compound & case & functional & remark & result \\
\hline
hydroxylated (0001) surface of α-Al₂O₃ with a bridging OH density of 15.3 nm⁻² & C atom (in a molecule with no bond to the surface; bonded to H, O and C) of intact adsorbed benzaldehyde, coverage 0.73 per nm² & HSE06 ΔSCF on r2SCAN+rVV10 geometries & its lab check passed, but had no case like this; less sure, as electrons probably drifted into a level that the hole pulls down & BE(C 1s) relative to E_vac of the surface prior to adsorption (single-line experimental calibration) 292.10 eV \\
hydroxyl-covered monoclinic HfO₂(001) with a bridging OH density of 7.6 × 10¹⁴ cm⁻² & C atom (bonded to H, 2 C and Hf) of intact adsorbed HfCp(NMe2)3, coverage 0.95 per nm² & r2SCAN ΔSCF on r2SCAN+rVV10 geometries & its lab check passed, but had no case like this; partly dissociated, with a bond stretched by over 18%; at best metastable, as a reacted form is lower & BE(C 1s) relative to E_vac of the surface prior to adsorption (single-line experimental calibration) 288.62 eV \\
bare C54-TiSi2(001) & C atom (in CH3O; bonded to 3 H and O) of reacted SiMe3(OMe) (split into C3H9Si (on Si and Ti) and CH3O (on Ti)), coverage 0.64 per nm² & PBEsol ΔSCF on r2SCAN+rVV10 geometries & its lab check passed, but had no case like this; the thin slab distorts; the surface is metastable, as it has a lower form; other products may be lower & BE(C 1s) relative to the Fermi edge with single-line experimental calibration 286.53 eV \\
hydroxylated monoclinic ZrO2(-111), with 4.5 bridging OH per nm² & C atom (bonded to 2 H, C and P) of intact adsorbed BuPO3H2, coverage 0.75 per nm² & PBEsol ΔSCF on r2SCAN+rVV10 geometries & its lab check passed, but had no case like this; at best metastable, as a reacted form is lower & BE(C 1s) relative to E_vac of the surface prior to adsorption (single-line experimental calibration) 290.02 eV \\
bare (101̄0) face of AlN & C atom (bonded to O and Mo, and to N of the surface; C-O 1.29 Å, C-Mo 2.20 Å, C-surface N 1.44 Å) of intact adsorbed Mo(CO)6, coverage 1.08 per nm² & PBEsol ΔSCF on r2SCAN+rVV10 geometries & its lab check passed, but had no case like this; a bond of the surface opens; less sure, as electrons probably drifted into a level that the hole pulls down & BE(C 1s) relative to E_vac of the surface prior to adsorption (single-line experimental calibration) 291.25 eV \\
uncovered, distorted (100) face of TaN in its cubic phase & C atom (bonded to H, C and 2 Co) of intact adsorbed dicobalt hexacarbonyl tert-butylacetylene, coverage 0.65 per nm² & RPBE ΔSCF on r2SCAN+rVV10 geometries & its lab check passed, but had no case like this; the thin slab distorts; the surface is metastable, as it has a lower form; a lower magnetic state wasn't used; partly dissociated, with a bond stretched by over 18%; the slab is probably too thin, so it may be 0.4 eV off & BE(C 1s) relative to the Fermi edge with single-line experimental calibration 283.56 eV \\
Si(110) slab with every first-layer Si singly terminated by H & C atom (in C5H3F6O2; bonded to H and 2 C) of reacted hexafluoroacetylacetone (enol) (turned into C5H3F6O2 (with H from the slab, on Si)), coverage 0.80 per nm² & PBEsol ΔSCF on r2SCAN+rVV10 geometries & its lab check passed, but had no case like this; other products may be lower & BE(C 1s) relative to E_vac of the surface prior to adsorption (single-line experimental calibration) 289.62 eV \\
β-Si3N4(0001) with 6.0 NH2 and 6.0 NH per nm² & C atom (in a molecule with no bond to the surface; bonded to O and 3 C; C-O 1.42 Å, C-C 1.53 Å) of intact adsorbed Hf(OtBu)4, coverage 0.67 per nm² & HSE06 ΔSCF on r2SCAN+rVV10 geometries & its lab check passed, but had no case like this & BE(C 1s) relative to E_vac of the surface prior to adsorption (single-line experimental calibration) 291.77 eV \\